Calculated properties

Task: estimate the DFT-r2SCAN result for CrY6Ge [P4/mmm, No. 123].
Answer: max. atomic moment 4.20 μB, net magnetization 0.06 T, absolute spin polarisation at the Fermi level 32 % and energy of the lowest non-ferromagnetic order relative to the ferromagnetic state -82 meV per magnetic atom

Task: estimate the r2SCAN+rVV10 result for CoSb2Te5 [P3, No. 143].
Answer: mean atomic volume 29.9 Å³ per atom

Q: What does DFT-r2SCAN give for Mn2AlGe2 [P21/m]?
A: The max. atomic moment is 3.40 μB, the net magnetization is 0.00 T, the absolute spin polarisation at the Fermi level is 0.00 % and the energy of the lowest non-ferromagnetic order relative to the ferromagnetic state is -59 meV per magnetic atom.

Task: estimate the DFT-r2SCAN result for AlFe2YC [Cmcm, No. 63] (without spin polarization).
Answer: crystal density 5.77 g/cm3, cohesion energy 5.03 eV per atom and Fermi-level density of states 0.545 per eV per atom

Q: What does r2SCAN+rVV10 give for Ge2MoO7 [P2_1, No. 4]?
A: The calculated E_g (direct) is 2.12 eV.

Task: estimate the DFT-r2SCAN result for ReCaO3 [R-3c, No. 167].
Answer: mean atomic volume 11.8 Å³ per atom

Q: What does DFT-r2SCAN give for Sb2SiS6 [Fdd2]?
A: The formation energy is -0.42 eV per atom.

Task: estimate the DFT-r2SCAN result for LiMnOs3 [P-3m1].
Answer: formation energy 0.04 eV per atom

Q: What does r2SCAN+U give for Mo2O3 [R-3c, No. 167]?
A: The modulus of rigidity is 74 GPa and the elastic modulus is 197 GPa.

Task: estimate the r2SCAN+U result for MnSr3AsF5 [R-3m, No. 166].
Answer: bulk modulus B_0 64 GPa

Task: estimate the diffusion Monte Carlo on cohesion (with LDA's fixed nodes) result for MgB3N3Se [P-3, No. 147].
Answer: DMC cohesive energy 5.98 eV per atom

Task: estimate the r2SCAN+rVV10 result for ZrBaSe3 [Pnma, No. 62].
Answer: mean atomic volume 27.3 Å³ per atom

Q: What does DFT-HSE06 give for Sc3CHS2 [R3m, No. 160]?
A: The calculated energy gap is 1.08 eV.

Task: estimate the DFT-r2SCAN result for Mn3Hf2Si(21-30) [P6_3/mmc, No. 194].
Answer: specific surface energy 2.22 J m-2

Q: What does DFT-r2SCAN give for Fe3YSi2 [P6/mmm, No. 191]?
A: The max. atomic moment is 2.29 μB, the net magnetization is 0.00 T, the absolute spin polarisation at the Fermi level is 0.00 % and the energy of the lowest non-ferromagnetic order relative to the ferromagnetic state is -90 meV per magnetic atom.

Task: estimate the r2SCAN+U+rVV10 result for FeSb3O6 [R3c, No. 161].
Answer: max. atomic moment 4.00 μB, net magnetization 0.00 T and energy of the lowest non-ferromagnetic order relative to the ferromagnetic state -9 meV per magnetic atom

Q: What does DFT-PBEsol give for MoMnGe [Pnma]?
A: The modulus of rigidity is 75 GPa and the elastic modulus is 201 GPa.

Q: What does DFT-HSE06 give for BeMnCaP2 [P3m1, No. 156]?
A: The calculated E_g (direct) is 1.47 eV.

Task: estimate the DFT-HSE06 result for La2O3 [Pbcn].
Answer: calculated E_g (direct) 5.41 eV and calculated band gap with SOC 5.37 eV
As measured, La2O3 (C-form, Ia-3) has an optical gap of 5.6 eV (film, onset of strong absorption, UV absorption edge). As measured, La2O3 (P-3m1) has a band gap of 6.0 eV (approximate).

Task: estimate the r2SCAN+U result for Cs2AgCu2BeF10 [Cm] (remark: the magnetic order is undecided).
Answer: magnetic moment 0.06 μ_B/atom

Task: estimate the DFT-r2SCAN result for GaKSe2 [I-4m2, No. 119].
Answer: ion-clamped dielectric constant (r²SCAN) 5.23

Task: estimate the DFT-HSE06 result for SnGeTe2 [Pm].
Answer: calculated energy gap 0.25 eV

Task: estimate the r2SCAN+U result for ZnSc2CrO6 [Pmc21] (remark: the magnetic order is undecided).
Answer: magnetic moment 0.20 μ_B/atom

Task: estimate the DFT-r2SCAN result for TiAlScO5 [Pbam, No. 55].
Answer: magnetic moment 0.00 μ_B/atom

Q: What does DFT-r2SCAN give for Fe4LaSi2 [R-3m, No. 166] (remark: the magnetic order is undecided)?
A: The max. atomic moment is 2.77 μB, the net magnetization is 0.30 T, the absolute spin polarisation at the Fermi level is 20 % and the energy of the lowest non-ferromagnetic order relative to the ferromagnetic state is 0.0 meV per magnetic atom.

Q: What does r2SCAN+rVV10 give for Bi2Sb3P3 [P-1]?
A: The formation energy is 0.03 eV per atom.

Task: estimate the DFT-r2SCAN result for Ba2GeO3 [Pnma].
Answer: formation energy -2.46 eV per atom

Q: What does G0W0 from r2SCAN give for O'-form P2O5?
A: The lowest direct E_g^QP (G0W0 from r2SCAN) is 9.41 eV and the difference between the direct and fundamental band gaps (G0W0 from r2SCAN) is 0.00 eV.

Task: estimate the DFT-r2SCAN result for Ti2SiN4 [Pbam, No. 55].
Answer: crystal density 4.76 g/cm3, formation energy ΔE_cp relative to the most competing phases 216 meV atom⁻¹, cohesion energy 6.09 eV per atom and Fermi-level density of states 0.01 per eV per atom

Task: estimate the DFT-r2SCAN result for In11Ni2Co5 [F222, No. 22].
Answer: bulk modulus B_0 91 GPa

Task: estimate the DFT-r2SCAN result for Au2Sr3O4 [Pnnm, No. 58].
Answer: crystal density 7.20 g/cm3, formation energy ΔE_cp relative to the most competing phases 74 meV atom⁻¹ and cohesion energy 4.65 eV per atom

Q: What does DFT-r2SCAN give for ZnLu2O4 [Pmn2_1, No. 31]?
A: The formation energy is -3.14 eV per atom.